First-principles data

In experiments on AlAs (zinc blende, F-43m), the electron mass is 0.71 m_e (density-of-states). With r2SCAN, we obtain for wurtzite aluminum arsenide an electron effective mass of 0.31 m_e.
Calculations on Tl2BrCl (space group P4/mmm) with r2SCAN+rVV10 yield an electron effective mass of 0.25 m_e.
Calculations on Li2BiNbO6 (space group R3) with GLLB-SC yield an electron effective mass of 0.71 m_e.
With PBEsol+D3(BJ), we obtain for Ag<sub>2</sub>AlGaS<sub>4</sub> (space group No. 82) an electron effective mass of 0.18 m_e.
With PBEsol, we obtain for MgZnSc<sub>4</sub>O<sub>8</sub> (space group No. 216) an electron effective mass of 0.56 m_e.
Calculations on orthorhombic perovskite strontium zirconate (space group No. 62) (+1.5% [010] uniaxial strain) with rev-vdW-DF2 yield an electron effective mass of 0.63 m_e.
With LDA, we obtain for LiAsSe2 (space group Cc) (remark: doubtful) an electron effective mass of 0.27 m_e.
With PBE, we obtain for CdPO3 (space group R3) (+2.4% uniaxial strain along [0001]) (remark: doubtful) an electron effective mass of 1.61 m_e.
Calculations on ScInAlGaN<sub>4</sub> (space group No. 74) (+1.6% (010) biaxial strain, out-of-plane dimension fixed) with PBEsol yield an electron effective mass of 0.20 m_e.
Calculations on ZnTlGaO4 (space group R3m) (+2% uniaxial strain along [11-20]) with vdW-DF-cx (remark: doubtful: the gap is so narrow that the bands may be inverted) yield an electron effective mass of 0.11 m_e.
Calculations on Cs<sub>2</sub>LiVS<sub>4</sub> (space group No. 70) (-1.2% [010] uniaxial strain) with GLLB-SC yield an electron effective mass of 1.77 m_e.
In the lab, unstrained ZnS (hexagonal (C6v)) shows an electron mass of 0.28 m_e (single crystal). Calculations on 4H-zinc sulfide (+1.5% (0001) biaxial strain, out-of-plane dimension fixed) with PBE yield an electron effective mass of 0.17 m_e.
Calculations on Sn2SiGeO8 (space group Immm) (+3% biaxial strain in the (001) plane) with PBE yield an electron effective mass of 0.15 m_e.
Calculations on Y<sub>2</sub>In<sub>3</sub>N<sub>5</sub> (space group No. 166) with PBEsol yield an electron effective mass of 0.16 m_e.
Calculations on SnSiO4 (space group P-421m) (+1.5% biaxial strain in the (001) plane, other dimensions held) with PBE+D3 yield an electron effective mass of 0.25 m_e.
Calculations on YLuSi<sub>2</sub>O<sub>7</sub> (space group No. 5) (biaxial ε<sub>∥</sub> = +0.8%, (001) plane) with PBE yield an electron effective mass of 0.49 m_e.